{"compound": "InGaZnO4 in the amorphous state", "system": "Ga atom (bonded to 6 O; 2.68 Å from the defect) at interstitial H (charge +1; as a hydroxyl; nearest metals Zn at 2.2 Å, In at 2.6 Å, Ga at 2.7 Å, In at 2.8 Å and Ga at 2.9 Å)", "method": "r2SCAN", "remark": "not checked against measurements; a learned potential made the glass; without the cell's charged background, about 0.2 eV higher per unit of positive charge; with the core hole its sign may differ", "initial-state Ga 1s core-level binding energy shift relative to the Ga average in the defect-free film [eV]": 0.08, "initial-state chemical shift of the Ga 1s XPS binding energy from the same atom's defect-free value [eV]": 0.16}